## LiNd2FeO6 (space group R-3)
HSE06 hybrid DFT results
remark: 4f moments left out
maximum absolute site-projected moment within Fe spheres: 2.67 μ_B

## PuZnPN (space group R-3m)
r2SCAN meta-GGA results
nitrogen electric field gradient (Vzz): -0.13 ×10²¹ V/m²
asymmetry parameter η of the N EFG tensor: 0.00
N quadrupolar coupling magnitude: 0.062 MHz
highest NQR transition frequency for N: 0.047 MHz